Calculated properties

Calculations on the reaction [C6H6N]* + GaCl3 → Cl* + [C6H6N]GaCl2 at a full inhibitor layer of aniline (bound by aniline + OH* → C6H6N* + H2O; 4.2 per nm²) on a-HfO<sub>2</sub> (6.7 OH/nm²) (at a gas pressure of 10 Pa, in a 1.19 nm² simulation cell) with transition-state theory on rev-vdW-DF2//r2SCAN+rVV10 (remark: not checked against measurements; from a constrained structure, not a true saddle; one patch of a glass that a learned potential made; the top may be a constrained point on the way into the layer; with estimated vibrations) yield an Arrhenius E<sub>a</sub> of the reaction from the adsorbed state at 250 °C of 1.03 eV, a log10 of the rate constant from the adsorbed state in s⁻¹ at 250 °C of 3.2 and a log10 of the reactive uptake coefficient at 250 °C of -6.3.
Calculations on the reaction [C6H5N]H* + Hf(NMe2)4 → [C6H5N]Hf(NMe2)3* + HNMe2 (Hf(NMe2)4 = tetrakis(dimethylamido)hafnium) at a full inhibitor layer of aniline (bound by aniline → C6H6N* + ½ H2; 3.0 per nm²) on pristine Rh(111) (at a gas pressure of 10 Pa, in a 0.99 nm² simulation cell) with transition-state theory on rev-vdW-DF2//r2SCAN+rVV10 (remark: not checked against measurements; its electronic state is in doubt; r2SCAN+rVV10's magnetism here may be an artefact; with estimated vibrations) yield an Arrhenius E<sub>a</sub> of the reaction from the adsorbed state at 250 °C of 0.56 eV, a log10 of the rate constant from the adsorbed state in s⁻¹ at 250 °C of 3.0, a log10(k<sub>rev</sub>/s⁻¹) at 250 °C of 6.7, an activation energy from the local Arrhenius slope for gaseous product desorption at 250 °C of 0.65 eV, a base-10 logarithm of the product desorption rate constant in s⁻¹ at 250 °C of 12.0 and a log10 of the reactive uptake coefficient at 250 °C of -8.0.
Calculations on the reaction Al(iBu)3 → Al(iBu)2* + iBu* (Al(iBu)3 = triisobutylaluminium) at a full inhibitor layer of (dimethylamino)trimethylsilane (bound by SiMe3(NMe2) → SiC5H14N* + ½ H2; 2.0 per nm²), less one molecule per cell, on pristine Mo(110) (at a gas pressure of 10 Pa, in a 1.54 nm² simulation cell) with transition-state theory on rev-vdW-DF2//r2SCAN+rVV10 (remark: not checked against measurements; with estimated vibrations) yield an Arrhenius E<sub>a</sub> of the reaction from the adsorbed state at 250 °C of 0.14 eV, a log10 of the rate constant from the adsorbed state in s⁻¹ at 250 °C of 11.7, a log10(k<sub>rev</sub>/s⁻¹) at 250 °C of 7.2 and a log10 of the reactive uptake coefficient at 250 °C of 0.0.
Calculations on the reaction Ru(cymene)(chd) → Ru(cymene)* + chd (Ru(cymene)(chd) = (1,3-cyclohexadiene)(p-cymene)ruthenium) on hydroxylated monoclinic ZrO2(-111), with 4.5 bridging OH per nm² (1.33 nm² cell, gas at 10 Pa) with transition-state theory on rev-vdW-DF2//r2SCAN+rVV10 (remark: this method missed its lab check on sticking probabilities; a higher saddle may lie on the way; a lower path may exist; an approximate top, which may be no true saddle; crowded by its periodic images; other bonds change too) yield an Arrhenius E<sub>a</sub> of the reaction from the adsorbed state at 250 °C of 2.45 eV, a log10 of the rate constant from the adsorbed state in s⁻¹ at 250 °C of -9.3, a log10(k<sub>rev</sub>/s⁻¹) at 250 °C of 3.0 and a log10 of the reactive uptake coefficient at 250 °C of -20.0.
With transition-state theory on rev-vdW-DF2//r2SCAN+rVV10, we obtain for the reaction [C4H10O3Si]H* + Hf(NMe2)4 → [C4H10O3Si]Hf(NMe2)3* + HNMe2 (Hf(NMe2)4 = tetrakis(dimethylamido)hafnium) at a full inhibitor layer of butyltrihydroxysilane (bound by Si(nBu)(OH)3 → SiC4H11O3* + ½ H2; 5.4 per nm²), less one molecule per cell, on pristine W(110) (at a gas pressure of 10 Pa, in a 1.48 nm² simulation cell) (remark: not checked against measurements; the reference layer relaxed to a lower form; with estimated vibrations) an Arrhenius E<sub>a</sub> of the reaction from the adsorbed state at 250 °C of 1.38 eV, a log10 of the rate constant from the adsorbed state in s⁻¹ at 250 °C of -4.8, a log10(k<sub>rev</sub>/s⁻¹) at 250 °C of 9.0 and a log10 of the reactive uptake coefficient at 250 °C of -19.8.
Calculations on the reaction Mo(MeCp)(CO)2(NO) → Mo(MeCp)(CO)(NO)* + CO (Mo(MeCp)(CO)2(NO) = dicarbonyl(methylcyclopentadienyl)(nitrosyl)molybdenum) at a full inhibitor layer of (dimethylamino)trimethylsilane (bound by SiMe3(NMe2) + H* → SiC3H9* + C2H7N; 2.8 per nm²) on a-SiO<sub>2</sub> (4.1 OH/nm²) (at a gas pressure of 10 Pa, in a 1.45 nm² simulation cell) with transition-state theory on optB88-vdW//r2SCAN+rVV10 (remark: not checked against measurements; one patch of a glass that a learned potential made; the slab has a lower form; with estimated vibrations) yield an Arrhenius E<sub>a</sub> of the reaction from the adsorbed state at 250 °C of 2.36 eV, a log10 of the rate constant from the adsorbed state in s⁻¹ at 250 °C of -10.8, a log10(k<sub>rev</sub>/s⁻¹) at 250 °C of 9.0 and a log10 of the reactive uptake coefficient at 250 °C of -22.3.
Calculations on the reaction Ru(EtCp)2 → C14H17Ru* + H* (by C-H scission; Ru(EtCp)2 = bis(ethylcyclopentadienyl)ruthenium) at a full inhibitor layer of butylsilane (bound by SiH3(nBu) → SiC4H10* + H2; 6.3 per nm²) on bare Ru(0001) (1.57 nm² cell, gas at 10 Pa) with transition-state theory on optB88-vdW//r2SCAN+rVV10 (remark: not checked against measurements; a surface atom is drawn up, over an unknown barrier; from a constrained structure, not a true saddle; the reference layer relaxed to a lower form; with estimated vibrations) yield an Arrhenius E<sub>a</sub> of the reaction from the adsorbed state at 250 °C of 6.57 eV, a log10 of the rate constant from the adsorbed state in s⁻¹ at 250 °C of -50.4 and a log10 of the reactive uptake coefficient at 250 °C of -61.0.
With transition-state theory on r2SCAN+rVV10, we obtain for the reaction Si-H* + MoF6 → Si-F* + MoHF5 on H/Si<sub>0.5</sub>Ge<sub>0.5</sub>(100)-(2×1) (two H per dimer, one on each atom) (at a gas pressure of 10 Pa, in a 1.22 nm² simulation cell) (remark: this method missed its lab check on sticking probabilities; an electron probably moves on adsorption; one random arrangement of the alloy; the path was followed in a higher electronic state) an Arrhenius E<sub>a</sub> of the reaction from the adsorbed state at 250 °C of 0.89 eV, a log10 of the attempt frequency for reaction from the adsorbed state in s⁻¹ at 250 °C of 11.0 and a log10 of the rate constant from the adsorbed state in s⁻¹ at 250 °C of 2.5.
Calculations on the reaction [C8H17O3P]H* + HfCl4 → [C8H17O3P]HfCl3* + HCl at a full inhibitor layer of octylphosphonic acid (bound by OctPO3H2 → PC8H18O3* + ½ H2; 5.4 per nm²), less one molecule per cell, on bare Cu(111) (1.48 nm² cell, gas at 10 Pa) with transition-state theory on rev-vdW-DF2//r2SCAN+rVV10 (remark: not checked against measurements; from a constrained structure, not a true saddle; the reference layer relaxed to a lower form; the top may be a constrained point on the way into the layer; with estimated vibrations) yield an Arrhenius E<sub>a</sub> of the reaction from the adsorbed state at 250 °C of 1.20 eV, a log10 of the rate constant from the adsorbed state in s⁻¹ at 250 °C of 0.5 and a log10 of the reactive uptake coefficient at 250 °C of -14.5.
Calculations on the reaction O-H* + HfCl4 → O-HfCl3* + HCl at a full inhibitor layer of aniline (bound by aniline + OH* → C6H6N* + H2O; 3.3 per nm²), less one molecule per cell, on hydroxylated hexagonal La2O3(0001), with 10.0 OH per nm² (1.20 nm² cell, gas at 10 Pa) with transition-state theory on optB88-vdW//r2SCAN+rVV10 (remark: not checked against measurements; from a constrained structure, not a true saddle; the slab has a lower form; the surface has many forms, and lower ones may exist; the true top may be higher; with estimated vibrations) yield an Arrhenius E<sub>a</sub> of the reaction from the adsorbed state at 250 °C of 0.61 eV, a log10 of the rate constant from the adsorbed state in s⁻¹ at 250 °C of 9.1 and a log10 of the reactive uptake coefficient at 250 °C of 0.0.
Calculations on the reaction [C4H9S]* + SiH3(NSi2H6) → NSi2H6* + [C4H9S]SiH3 at a full inhibitor layer of butanethiol (bound by BuSH → C4H9S* + ½ H2; 5.6 per nm²) on bare TiN(100) (1.78 nm² cell, gas at 10 Pa) with transition-state theory on r2SCAN+rVV10 (remark: not checked against measurements; from a constrained structure, not a true saddle; the reference layer relaxed to a lower form; with estimated vibrations) yield an Arrhenius E<sub>a</sub> of the reaction from the adsorbed state at 250 °C of 4.52 eV, a log10 of the attempt frequency for reaction from the adsorbed state in s⁻¹ at 250 °C of 8.5, a log10 of the rate constant from the adsorbed state in s⁻¹ at 250 °C of -35.0 and a log10 of the reactive uptake coefficient at 250 °C of -49.2.
With transition-state theory on r2SCAN+rVV10, we obtain for the reaction MoF6 → MoF5* + F* on pristine Ir(111) (at a gas pressure of 10 Pa, in a 1.02 nm² simulation cell) (remark: this method missed its lab check on sticking probabilities; a higher saddle may lie on the way; the adsorbed molecule has a nearly broken bond; the saddle may be that of another motion) an Arrhenius E<sub>a</sub> of the reaction from the adsorbed state at 250 °C of 0.20 eV, a log10 of the attempt frequency for reaction from the adsorbed state in s⁻¹ at 250 °C of 12.8, a log10 of the rate constant from the adsorbed state in s⁻¹ at 250 °C of 10.8 and a log₁₀ of the forward reaction rate per surface site (s⁻¹) at 250 °C, back reaction ignored of 4.2.
With transition-state theory on HSE06-D3(BJ)//r2SCAN+rVV10, we obtain for the reaction Ru(PhEt)* + H2 → Ru(H2)* + PhEt on amorphous MoO3 with 4.1 OH per nm² (a model of molybdenum's native oxide), carrying the product of Ru(PhEt)(Et-chd) → Ru(PhEt)* + Et-chd (at a gas pressure of 10 Pa, in a 1.46 nm² simulation cell) (remark: not checked against measurements; a lower path may exist; a structure isn't fully relaxed; from a constrained structure, not a true saddle; includes a rearrangement of the surface; its electronic state is in doubt; one patch of a glass that a learned potential made; the precursor's own reaction is doubtful; with estimated vibrations) an Arrhenius E<sub>a</sub> of the reaction from the adsorbed state at 250 °C of 1.24 eV and a log10 of the rate constant from the adsorbed state in s⁻¹ at 250 °C of 2.6.
With transition-state theory on r2SCAN+rVV10, we obtain for the reaction Ru(cymene)(C6H7)* + H2 → Ru(C6H7)(H2)* + cymene (with the co-reactant's H-H bond parted) on Cu2O(100) with 5.6 bridging OH per nm² (a model of copper's native oxide), carrying the product of Ru(cymene)(chd) → C16H21Ru* + H* (by C-H scission, and then H2O leaves to the gas, taking the surface's OH with it) (at a gas pressure of 10 Pa, in a 1.43 nm² simulation cell) (remark: not checked against measurements; a lower path may exist; crowded by its periodic images; from a constrained structure, not a true saddle; the precursor's own reaction is doubtful; with estimated vibrations) an Arrhenius E<sub>a</sub> of the reaction from the adsorbed state at 250 °C of 1.63 eV, a log10 of the attempt frequency for reaction from the adsorbed state in s⁻¹ at 250 °C of 12.5 and a log10 of the rate constant from the adsorbed state in s⁻¹ at 250 °C of -3.3.
Calculations on the reaction [C4H9S]* + Ru(tmm)(CO)3 → [C4H9S]Ru(tmm)(CO)2* + CO (Ru(tmm)(CO)3 = tricarbonyl(trimethylenemethane)ruthenium) at a full inhibitor layer of butanethiol (bound by BuSH + NH2* → C4H9S* + NH3; 3.4 per nm²), less one molecule per cell, on NH<sub>2</sub>- and H-passivated Si(100)-(2×1) with one of each on every dimer and the NH<sub>2</sub> groups lined up on a single side of the row (at a gas pressure of 10 Pa, in a 1.18 nm² simulation cell) with transition-state theory on optB88-vdW//r2SCAN+rVV10 (remark: not checked against measurements; an unconfirmed saddle; with estimated vibrations) yield an Arrhenius E<sub>a</sub> of the reaction from the adsorbed state at 250 °C of 1.75 eV, a log10 of the rate constant from the adsorbed state in s⁻¹ at 250 °C of -3.2, a log10(k<sub>rev</sub>/s⁻¹) at 250 °C of 9.0 and a log10 of the reactive uptake coefficient at 250 °C of -13.9.
Calculations on the reaction O-H* + GaCl3 → O-GaCl2* + HCl at a full inhibitor layer of aniline (bound by aniline + OH* → C6H6N* + H2O; 4.5 per nm²), less one molecule per cell, on a-Al<sub>2</sub>O<sub>3</sub> (7.2 OH/nm²) (at a gas pressure of 10 Pa, in a 1.11 nm² simulation cell) with transition-state theory on HSE06-D3(BJ)//r2SCAN+rVV10 (remark: not checked against measurements; one patch of a glass that a learned potential made; the slab has a lower form; with estimated vibrations) yield an Arrhenius E<sub>a</sub> of the reaction from the adsorbed state at 250 °C of 0.81 eV, a log10 of the rate constant from the adsorbed state in s⁻¹ at 250 °C of 5.3, a log10(k<sub>rev</sub>/s⁻¹) at 250 °C of 8.6, an activation energy from the local Arrhenius slope for gaseous product desorption at 250 °C of 0.34 eV, a base-10 logarithm of the product desorption rate constant in s⁻¹ at 250 °C of 11.6 and a log10 of the reactive uptake coefficient at 250 °C of -1.2.
Calculations on the reaction [C4H9S]* + MoO2Cl2 → Cl* + [C4H9S]MoO2Cl at a full inhibitor layer of butanethiol (bound by BuSH + OH* → C4H9S* + H2O; 5.5 per nm²), less one molecule per cell, on hydroxylated (0001) surface of wurtzite ZnO with 5.6 bridging OH groups per nm² (at a gas pressure of 10 Pa, in a 1.44 nm² simulation cell) with transition-state theory on rev-vdW-DF2//r2SCAN+rVV10 (remark: not checked against measurements; from a constrained structure, not a true saddle; the polar slab has an unscreened field; the top may be a constrained point on the way into the layer; with estimated vibrations) yield an Arrhenius E<sub>a</sub> of the reaction from the adsorbed state at 400 °C of 0.81 eV, a log10 of the rate constant from the adsorbed state in s⁻¹ at 400 °C of 5.0 and a log10 of the reactive uptake coefficient at 400 °C of -10.2.
With transition-state theory on rev-vdW-DF2//r2SCAN+rVV10, we obtain for the reaction O-H* + Ru(tmm)(CO)3 → O-Ru(CO)3(tmm·H)* (Ru(tmm)(CO)3 = tricarbonyl(trimethylenemethane)ruthenium) at a full inhibitor layer of 3-hexyne (bound by hexyne + H* → C6H11*; 2.8 per nm²) on wz-CoO(0001) with 5.7 bridging OH nm⁻², as a model of the native oxide on cobalt (at a gas pressure of 10 Pa, in a 1.40 nm² simulation cell) (remark: not checked against measurements; from a constrained structure, not a true saddle; this method nearly closes the oxide's gap; with estimated vibrations) an Arrhenius E<sub>a</sub> of the reaction from the adsorbed state at 250 °C of 3.69 eV, a log10 of the rate constant from the adsorbed state in s⁻¹ at 250 °C of -22.7 and a log10 of the reactive uptake coefficient at 250 °C of -38.3.
Calculations on the reaction Ru(cymene)(chd) → C16H21Ru* + H* (by C-H scission; Ru(cymene)(chd) = (1,3-cyclohexadiene)(p-cymene)ruthenium) on pristine Pt(111) (at a gas pressure of 10 Pa, in a 1.07 nm² simulation cell) with transition-state theory on r2SCAN+rVV10 (remark: this method missed its lab check on sticking probabilities; a higher saddle may lie on the way; crowded by its periodic images; its electronic state is in doubt; the adsorbed molecule has a nearly broken bond) yield an Arrhenius E<sub>a</sub> of the reaction from the adsorbed state at 250 °C of 0.91 eV, a log10 of the attempt frequency for reaction from the adsorbed state in s⁻¹ at 250 °C of 12.6 and a log10 of the rate constant from the adsorbed state in s⁻¹ at 250 °C of 3.9.